Ti<sub>8</sub>SiC<sub>3</sub> in No. 166 / DFT (PBEsol) / density of electronic states g(E) within roughly 0.4 eV on either side of the Fermi level: 0.700 states/eV per atom
ScTi<sub>2</sub>Cr<sub>3</sub> in No. 123, +3.6% equibiaxial strain in (001), other strain components zero / DFT (PBEsol) (remark: doubtful) / density of electronic states g(E) within roughly 0.4 eV on either side of the Fermi level: 1.214 states/eV per atom / max. atomic spin moment m<sub>s</sub>: 2.713 μB / total energy per atom referenced to zero strain: 29.19 meV atom⁻¹ / direction-averaged in-plane stress σ<sub>ip</sub> (positive for tension): 8.494 GPa